Calculations on tetragonal ordered Ga0.25In0.5Al0.25N [No. 82] with r²SCAN yield an atomic volume of 13.0 Å3/atom.

With SCAN+rVV10, we obtain for LaYO2BrI [Imm2] an E_f of -3.32 eV atom⁻¹.

With GGA-PBEsol, we obtain for monoclinic Al2CuHf [No. 12] an average DOS within approximately ±0.4 eV of the Fermi level of 0.380 states/eV per atom.

With DFT-LDA, we obtain for rhombohedral NaGeSb [No. 160] (remark: without LO-TO splitting) a highest-frequency Γ mode without LO–TO splitting of 223 cm^-1.

Calculations on monoclinic ordered Ba1.5Sr0.5AuO2Cl [No. 8] with GGA-PBEsol (remark: doubtful) yield an electron effective mass m* of 0.66 m_0.

Calculations on orthorhombic ordered Sr0.5Ca0.5RuP [No. 74] with GGA-PBEsol (remark: doubtful: the cell and its end members may not have kept one structure) yield an energy of mixing ΔE_mix (reference states: SrRuP and CaRuP, both in space group P4/nmm) of 6.499 meV per atom.

With SCAN, we obtain for Rb2YScSe3S [Pm] (remark: doubtful: it includes the strain energy of another functional's geometry) an energy of mixing ΔE_mix (reference states: Rb2YScSe4 and Rb2YScS4, both in space group P2/m) of 1.579 meV per atom.

With HSE, we obtain for orthorhombic SnZrO4 [No. 65] (at 2 gigapascals) a calculated band gap of 4.02 eV.